Computed values

rhombohedral NiCo3Y2 (R-3m, no. 166) was studied in r2SCAN + spin-orbit coupling, where its spin part of the magnetisation equals 0.39 T.

orthorhombic GaMn3V4 (Pmmm, no. 47) was studied in r2SCAN + spin-orbit coupling, where its spin part of the magnetisation equals 0.11 T.

cubic Cu3CaGe4O12 (Im-3, no. 204) was studied in r2SCAN + spin-orbit coupling, where its spin part of the magnetisation equals 0.19 T.

cubic Ni5CuSe8 (F-43m, no. 216) was studied in r2SCAN + spin-orbit coupling, where its spin part of the magnetisation equals 0.07 T.

cubic VHO (F-43m, no. 216) was studied in r2SCAN + spin-orbit coupling, where its spin part of the magnetisation equals 0.94 T.

hexagonal Mn3Ti2Si (P63/mmc, no. 194) was studied in r2SCAN + spin-orbit coupling, where its spin part of the magnetisation equals 0.17 T.

triclinic HgCuNa2F8 (P-1, no. 2) was studied in r2SCAN + spin-orbit coupling, where its spin part of the magnetisation equals 0.07 T.

Within r2SCAN + spin-orbit coupling, Fr3VOF5 (I4mm) is found to have a spin part of the magnetisation of 0.05 T.

Within r2SCAN + spin-orbit coupling, Eu2TeF2 (I4/mmm) is found to have a spin part of the magnetisation of 1.47 T.

Within r2SCAN + spin-orbit coupling, cubic CoFeMnV (F-43m, no. 216) is found to have a spin part of the magnetisation of 1.17 T.

Within r2SCAN + spin-orbit coupling, CoTi2S4 (Fd-3m) is found to have a spin part of the magnetisation of 0.09 T.

Within r2SCAN + spin-orbit coupling, tetragonal SnNi9Mn2 (P4/mmm, no. 123) is found to have a spin part of the magnetisation of 1.00 T.